DFT results

## KBa2LaF8 (space group I4/mmm), (213) surface
r2SCAN meta-GGA results
surface energy γ: 0.5 J/m2

## Al2GeTe (space group I-42d)
perturbation theory (r2SCAN) results
ε_inf specified in the AMSET settings: 10.0

## potassium pentaselenide (K2Se5) (space group P212121)
a fit to the RPA's screening (on r2SCAN's bands) results
reciprocal screening length: 1.15 Å⁻¹

## chalcopyrite cadmium tin phosphide
HSE06 hybrid DFT results
lattice thermal conductivity along the most conductive direction at 300 K from the Boltzmann transport equation with HSE06: 20.40 W/m-K
Δκ_L/κ_L from natural to isotopically pure composition (HSE06, 300 K): 4.6 %

## CeIrAl4Si2 (space group P4/mmm), (101) surface
r2SCAN meta-GGA results
electron work function: 3.7 eV

## copper cadmium aluminum telluride (CuCdAlTe3) (space group Cm)
r2SCAN meta-GGA results
highest principal lattice thermal conductivity (LTC) at 300 K from an r2SCAN phonon BTE calculation: 6.25 W/m-K

## Pd2InSn2 intermetallic (space group P4/mbm)
r2SCAN meta-GGA results
magnetic moment: 0.0 μ_B/atom

## Nb5Ga3 intermetallic (space group I4/mcm), (301) slab
DFT (PBEsol) results
electron work function: 4.2 eV

## mercury beryllium sulfide (Hg3BeS4) (space group I-42m), element: Hg
r2SCAN, harmonic results
r2SCAN rms vibrational amplitude of Hg per Cartesian direction at 298 K: 0.167 Å

## LaPN2 (space group C2/c)
HSE06 hybrid DFT results
magnetic moment: 0.0 μ_B/atom

## NbSiSb (space group P4/nmm)
r2SCAN, for the best-conducting or the mean polarisation results
remark: above a zero of ε1 at 0.45 eV that is too damped to count
lowest plasmon energy ħω_p (highest-conductivity or averaged polarization): 19.16 eV

## rubidium tin phosphide (RbSnP) (space group P63mc)
r2SCAN+rVV10 results
magnetic moment: 0.0 μ_B/atom

## copper beryllium gallium selenide (CuBe2GaSe4) (space group I-42m)
r2SCAN+rVV10 results
highest AO figure of merit for longitudinal acoustic waves: 6.80 10⁻¹⁵ s³/kg
max. Brillouin FOM (n⁷p²/ρv): 147 10⁻⁹ m² s/kg
pressure coefficient of the mean refractive index: -1.08 10⁻³ per GPa
maximum stress-optic coefficient: 20.83 per TPa

## AgCoF6 (space group P-1)
B3LYP results
calculated minimum direct energy gap: 2.56 eV
density: 3.93 g/cm3
E_compound − E_competing phases: 9 meV/atom

## Mg2SeS (space group P-4m2)
derived from AMSET without the carriers' screening of phonons (r2SCAN's bands fitted to HSE06's, with spin-orbit coupling), and from the phonons' Boltzmann equation (r2SCAN) results
p-type zT_max at 600 K with κ_lat extrapolated from 300 K: 0.056

## ThHf4N6 (space group Cmcm)
r2SCAN+rVV10, for the best-conducting or the mean polarisation results
lowest plasmon energy ħω_p (highest-conductivity or averaged polarization): 2.03 eV

## rhodium aluminum silicide (RhAl2Si2) (space group C2/m)
r2SCAN meta-GGA results
bulk modulus B_0: 135 GPa

## hexagonal lithium peroxide
HSE06 hybrid DFT results
HSE06 lattice thermal conductivity in the a direction at 300 K from the phonon BTE: 5.21 W/m-K
BTE-calculated LTC along the b axis at 300 K using HSE06: 5.21 W/m-K
HSE06 lattice thermal conductivity κ_lat in the c direction at 300 K from the phonon Boltzmann equation: 4.39 W/m-K
phonon MFP at 50% of cumulative κ_L at 300 K from the HSE06 Boltzmann transport equation: 4.1 nm
direction-averaged LTC in the isotopically pure limit at 300 K (phonon BTE at the HSE06 level): 4.98 W/m-K
four-phonon scattering fraction for heat-carrying phonons at 300 K (BTE, HSE06): 23.0 %

## La7Ir5 intermetallic (space group C2/m)
r2SCAN, for the best-conducting or the mean polarisation results
remark: above a zero of ε1 at 1.55 eV that is too damped to count
lowest plasmon energy ħω_p (highest-conductivity or averaged polarization): 11.40 eV

## Zr4AsTe5 (space group P3m1)
r2SCAN+rVV10, from the Fermi surface results
mean free-carrier plasma frequency ω_pl: 2.71 eV

## La3MoO6 (space group R-3)
r2SCAN+U results
modulus of rigidity (G): 39 GPa
Young's modulus E: 105 GPa

## indium niobium oxide (InNb2O6) (space group C2/m)
r2SCAN, from the Fermi surface results
mean free-carrier plasma frequency ω_pl: 1.56 eV

## PZT 50/50 (Pb2ZrTiO6) (space group P4mm)
HSE06 hybrid DFT results
calculated band gap E_g: 3.5 eV

## gallium aluminum phosphide (Ga7AlP8) (space group F-43m)
r2SCAN meta-GGA results
modulus of rigidity (G): 57 GPa
Young's modulus E: 140 GPa